Calculated properties

crystal; space group; functional; result
monoclinic KBiZnTe3; P21/m; r2SCAN+rVV10; "Bader volume averaged over K sites 22.6 Å^3; Bader volume averaged over Bi sites 26.0 Å^3; Bader volume averaged over Zn sites 16.3 Å^3; Bader volume averaged over Te sites 45.9 Å^3"
cubic Laves phase HfMo2; -; r2SCAN; "Bader volume averaged over Hf sites 15.0 Å^3; Bader volume averaged over Mo sites 19.4 Å^3"
tetragonal Sr8AgBi5; I-4; r2SCAN+rVV10; "Bader volume averaged over Sr sites 22.4 Å^3; Bader volume averaged over Ag sites 46.4 Å^3; Bader volume averaged over Bi sites 57.5 Å^3"
orthorhombic KLiY2Se4; Cmcm; r2SCAN+rVV10; "Bader volume averaged over K sites 20.9 Å^3; Bader volume averaged over Li sites 3.4 Å^3; Bader volume averaged over Y sites 15.3 Å^3; Bader volume averaged over Se sites 37.9 Å^3"
rhombohedral Ca2Pt6GaB; R-3m; r2SCAN; "Bader volume averaged over Ca sites 13.1 Å^3; Bader volume averaged over Pt sites 22.1 Å^3; Bader volume averaged over Ga sites 12.9 Å^3; Bader volume averaged over B sites 5.2 Å^3"
hexagonal ThRh2Ga; P63/mmc; r2SCAN; "Bader volume averaged over Th sites 21.2 Å^3; Bader volume averaged over Rh sites 19.5 Å^3; Bader volume averaged over Ga sites 15.0 Å^3"
tetragonal Y2MgNi; P4/mmm; r2SCAN; "Bader volume averaged over Y sites 19.3 Å^3; Bader volume averaged over Mg sites 28.3 Å^3; Bader volume averaged over Ni sites 26.9 Å^3"
tetragonal PdAgAuAl; P4mm; r2SCAN; "Bader volume averaged over Pd sites 19.7 Å^3; Bader volume averaged over Ag sites 16.6 Å^3; Bader volume averaged over Au sites 21.5 Å^3; Bader volume averaged over Al sites 5.7 Å^3"
Ba5Ag2Zn5; C2/m; r2SCAN; "Bader volume averaged over Ba sites 32.1 Å^3; Bader volume averaged over Ag sites 30.5 Å^3; Bader volume averaged over Zn sites 34.4 Å^3"
orthorhombic Sr2ScP2; Ibam; r2SCAN+rVV10; "Bader volume averaged over Sr sites 21.3 Å^3; Bader volume averaged over Sc sites 12.8 Å^3; Bader volume averaged over P sites 40.5 Å^3"
orthorhombic La3GaTe6; Cmc21; r2SCAN+rVV10; "Bader volume averaged over La sites 23.9 Å^3; Bader volume averaged over Ga sites 18.5 Å^3; Bader volume averaged over Te sites 44.5 Å^3"
hexagonal Zr6PtGe2; P-62m; r2SCAN; "Bader volume averaged over Zr sites 17.3 Å^3; Bader volume averaged over Pt sites 27.6 Å^3; Bader volume averaged over Ge sites 26.0 Å^3"
tetragonal NaCe5Te8; I-4; r2SCAN+rVV10; "Bader volume averaged over Na sites 10.0 Å^3; Bader volume averaged over Ce sites 22.3 Å^3; Bader volume averaged over Te sites 40.0 Å^3"
hexagonal Hf6RuIn2; P-62m; r2SCAN; "Bader volume averaged over Hf sites 18.4 Å^3; Bader volume averaged over Ru sites 25.4 Å^3; Bader volume averaged over In sites 27.5 Å^3"
monoclinic calcium heptafluorotantalate; P21/m; r2SCAN; "Bader volume averaged over Ca sites 11.8 Å^3; Bader volume averaged over Ta sites 8.5 Å^3; Bader volume averaged over F sites 12.6 Å^3"
orthorhombic La2Ir9Al16; Immm; r2SCAN; "Bader volume averaged over La sites 20.8 Å^3; Bader volume averaged over Ir sites 32.9 Å^3; Bader volume averaged over Al sites 6.3 Å^3"
Sr2Ni3Si2; Pmma; r2SCAN; "Bader volume averaged over Sr sites 20.1 Å^3; Bader volume averaged over Ni sites 15.8 Å^3; Bader volume averaged over Si sites 22.8 Å^3"
tetragonal La2Rh4InSn3; P-4m2; r2SCAN; "Bader volume averaged over La sites 22.6 Å^3; Bader volume averaged over Rh sites 22.6 Å^3; Bader volume averaged over In sites 19.6 Å^3; Bader volume averaged over Sn sites 21.1 Å^3"
monoclinic Tl6Te3S; C2/m; r2SCAN+rVV10; "Bader volume averaged over Tl sites 30.1 Å^3; Bader volume averaged over Te sites 38.4 Å^3; Bader volume averaged over S sites 27.3 Å^3"
orthorhombic CaHf2N3; Immm; r2SCAN; "Bader volume averaged over Ca sites 13.4 Å^3; Bader volume averaged over Hf sites 12.1 Å^3; Bader volume averaged over N sites 15.6 Å^3"
orthorhombic NiRh2S4; Imma; r2SCAN; "Bader volume averaged over Ni sites 9.6 Å^3; Bader volume averaged over Rh sites 15.9 Å^3; Bader volume averaged over S sites 18.0 Å^3"
triclinic C16H15N3O2S; P-1; r2SCAN+rVV10; "Bader volume averaged over C sites 10.8 Å^3; Bader volume averaged over H sites 6.5 Å^3; Bader volume averaged over O sites 18.3 Å^3; Bader volume averaged over N sites 12.7 Å^3; Bader volume averaged over S sites 6.8 Å^3"
hexagonal CaMg6Zn6; P6/mmm; r2SCAN; "Bader volume averaged over Ca sites 15.2 Å^3; Bader volume averaged over Mg sites 8.7 Å^3; Bader volume averaged over Zn sites 28.6 Å^3"
cubic Ti3Mo; Fm-3m; r2SCAN; "Bader volume averaged over Ti sites 12.8 Å^3; Bader volume averaged over Mo sites 27.6 Å^3"
tetragonal CuZn2AlTe4; I-42m; r2SCAN+rVV10; "Bader volume averaged over Cu sites 17.0 Å^3; Bader volume averaged over Zn sites 16.8 Å^3; Bader volume averaged over Al sites 8.6 Å^3; Bader volume averaged over Te sites 40.4 Å^3"
orthorhombic Pd5Cu6Au; Immm; r2SCAN; "Bader volume averaged over Pd sites 15.6 Å^3; Bader volume averaged over Cu sites 10.8 Å^3; Bader volume averaged over Au sites 17.6 Å^3"
tetragonal Y2Pd3AuSn4; P-4m2; r2SCAN; "Bader volume averaged over Y sites 17.9 Å^3; Bader volume averaged over Pd sites 23.0 Å^3; Bader volume averaged over Au sites 24.4 Å^3; Bader volume averaged over Sn sites 22.5 Å^3"
C3H10Mn2N2Se2; Cmc21; r2SCAN+rVV10; "Bader volume averaged over N sites 13.6 Å^3; Bader volume averaged over H sites 6.2 Å^3; Bader volume averaged over Mn sites 14.5 Å^3; Bader volume averaged over C sites 8.1 Å^3; Bader volume averaged over Se sites 36.0 Å^3"
tetragonal Ag2PtIn; P4/mmm; r2SCAN; "Bader volume averaged over Ag sites 16.5 Å^3; Bader volume averaged over Pt sites 20.9 Å^3; Bader volume averaged over In sites 15.8 Å^3"
monoclinic C12H20O2; P21; r2SCAN+rVV10; "Bader volume averaged over C sites 8.9 Å^3; Bader volume averaged over H sites 6.1 Å^3; Bader volume averaged over O sites 15.4 Å^3"
RbVO2(SeO4)·3H2O; P21; r2SCAN; "Bader volume averaged over Rb sites 25.8 Å^3; Bader volume averaged over V sites 6.7 Å^3; Bader volume averaged over H sites 1.9 Å^3; Bader volume averaged over Se sites 8.2 Å^3; Bader volume averaged over O sites 16.7 Å^3"
rhombohedral Cu3NiCr8S16; R3m; r2SCAN; "Bader volume averaged over Cu sites 13.3 Å^3; Bader volume averaged over Ni sites 12.8 Å^3; Bader volume averaged over Cr sites 9.4 Å^3; Bader volume averaged over S sites 21.7 Å^3"